Computed values

amorphous-phase Ga2O3, Ga atom (bonded to 5 O; to 4 O without the defect; 3.69 Å from the defect) at an O vacancy (charge +2; the missing O was bonded to 3 Ga; nearest metals Ga at 2.0 Å, Ga at 2.2 Å, Ga at 2.6 Å, Ga at 3.1 Å and Ga at 3.4 Å) by LAK on r²SCAN geometries (remark: such values missed their lab check; a learned potential made the glass) → quadrupole coupling C_Q of ⁷¹Ga 11.4 MHz
non-crystalline Ga-Zn oxide of metal composition Ga:Zn = 5:1, Ga atom (bonded to 4 O at 1.84 to 1.89 Å) (the lower in coupling of 2 such), pristine structure from quench run 7 by r²SCAN (remark: such values missed their lab check; a learned potential made the glass) → quadrupole coupling C_Q of ⁷¹Ga -15.1 MHz, field-gradient asymmetry η 0.87
amorphous In-Ga oxide (In:Ga = 1:5), Ga atom (bonded to 5 O; 3.74 Å from the defect) at interstitial H (charge -1; as H on metal; nearest metals Ga at 1.7 Å, In at 1.8 Å, Ga at 2.3 Å, In at 2.8 Å and Ga at 3.6 Å) by HSE06 on r²SCAN geometries (remark: such values missed their lab check; a learned potential made the glass; usually not the lowest form at this charge) → quadrupole coupling C_Q of ⁷¹Ga 20.1 MHz